crystal	space group	case	method	remark	result
W2TaN3	No. 155	-	PBE	-	density of states within about 0.2 eV of the Fermi level 0.461 states/eV per atom
Ni2PdPtGe4	No. 6	+2% (001) biaxial strain, out-of-plane dimension fixed	PBEsol	-	density of states within about 0.2 eV of the Fermi level 0.293 states/eV per atom; energy relative to the unstrained cell 11.72 meV/atom; mean in-plane stress, positive in tension 6.306 GPa
ZnSnTe2	No. 166	lattice fixed to that of PbZnTe2	PBEsol	-	density of states within about 0.2 eV of the Fermi level 0.317 states/eV per atom; mean Fermi velocity 7.434 10⁵ m/s
A15 GaNb3	-	-	r2SCAN	doubtful: the average over energy may be far from the value at the Fermi level itself, and can even change the other way	density of states within about 0.2 eV of the Fermi level 1.429 states/eV per atom
GaInNSb	No. 25	-	PBE+D3(BJ)	doubtful	density of states within about 0.2 eV of the Fermi level 0.287 states/eV per atom
HfZr3CN3	R3m	+0.5% uniaxial strain along [1-100]	r2SCAN	-	density of states within about 0.2 eV of the Fermi level 0.300 states/eV per atom; energy relative to the unstrained cell 0.356 meV/atom; uniaxial stress, positive in tension 1.963 GPa
AgCu4	C2/m	+1% biaxial strain in the (100) plane	r2SCAN	-	density of states within about 0.2 eV of the Fermi level 0.290 states/eV per atom; energy relative to the unstrained cell 0.887 meV/atom; mean in-plane stress, positive in tension 0.978 GPa
Sr3Ba3Cs2	No. 160	-1% axial strain in the [0001] direction	PBE	-	density of states within about 0.2 eV of the Fermi level 1.670 states/eV per atom; energy relative to the unstrained cell 0.466 meV/atom; uniaxial stress, positive in tension -0.170 GPa
ZnNiSe2	No. 166	biaxial ε∥ = -2.4%, (0001) plane	r2SCAN	-	density of states within about 0.2 eV of the Fermi level 0.594 states/eV per atom; mean Fermi velocity 5.050 10⁵ m/s; energy relative to the unstrained cell 9.780 meV/atom; mean in-plane stress, positive in tension -4.016 GPa
Hg2AsI	No. 160	-	PW91	-	density of states within about 0.2 eV of the Fermi level 0.041 states/eV per atom
FeCr3Si4	No. 146	-	LAK	-	density of states within about 0.2 eV of the Fermi level 0.295 states/eV per atom; spin polarisation near the Fermi level -27.74 %
In2Pt	No. 225	biaxial ε∥ = -2%, (001) plane	PBE	-	density of states within about 0.2 eV of the Fermi level 0.393 states/eV per atom; mean Fermi velocity 11.00 10⁵ m/s; energy relative to the unstrained cell 6.213 meV/atom; mean in-plane stress, positive in tension -2.231 GPa